Computed values

Formula; Symmetry; System; Theory; Remark; Result
a-InGaZnO (In:Ga:Zn = 4:1:1); -; In atom (bonded to 5 O at 2.09 to 2.22 Å), defect-free, melt-quenched sample 2; HSE06 on r²SCAN geometries; "such values missed their lab check, which had only other elements; a learned potential made the glass"; quadrupole coupling constant C_Q of ¹¹⁵In 296 MHz
a-InGaZnO₄ cooled at a rate of 270 × 10¹² K/s; -; "In atom (with a share of the trapped electrons; neighbours O at 2.16, 2.22, 2.23 and 2.34 Å; nearest metal Zn at 2.61 Å; 1.88 Å from the defect) at an O vacancy holding one H (charge -1; as H on metal; the missing O was bonded to 2 In and 1 Ga; nearest metals Zn at 1.5 Å, In at 1.9 Å, Zn at 2.1 Å, Zn at 2.6 Å and Ga at 3.0 Å)"; HSE06 on r²SCAN geometries; "such values missed their lab check, which had only other elements; a learned potential made the glass; metals trap two of the electrons, and in HSE06 such forms are almost never as stable as charge +1; includes a lasting rearrangement of the glass"; "quadrupole coupling constant C_Q of ¹¹⁵In -408 MHz; asymmetry ηQ of the quadrupole coupling tensor 0.48"
non-crystalline Al₂O₃ with 7.2 surface OH groups per square nanometer; -; reaction O-H* + Si2H6 → O-SiH3* + SiH4, simulation cell cross-section 1.11 nm²; r²SCAN+rVV10; "not checked against measurements; one patch of a glass that a learned potential made; other bonds change too; the slab has a lower form"; "reaction energy to the adsorbed products, relative to the separated reactants -1.62 eV; reaction energy between isolated reactants and isolated products -1.36 eV; energy required to desorb the gaseous product 0.26 eV"
wurtzite AlN; P63mc; P on N's site, neutral, 1e20 defects/cm³; HSE06 (partly with r²SCAN force constants) + T-matrix and Boltzmann transport; the same calculation in r2SCAN missed its lab check; "average defect scattering rate of 2 THz phonons from the force-constant difference alone 0.23 ns⁻¹; average defect scattering rate of 3 THz phonons from the force-constant difference alone 1.5 ns⁻¹; average defect scattering rate of 4 THz phonons from the force-constant difference alone 6.4 ns⁻¹; average defect scattering rate of 6 THz phonons from the force-constant difference alone 120 ns⁻¹; average defect scattering rate of 8 THz phonons from the force-constant difference alone 94 ns⁻¹; average defect scattering rate of 12 THz phonons from the force-constant difference alone 68 ns⁻¹"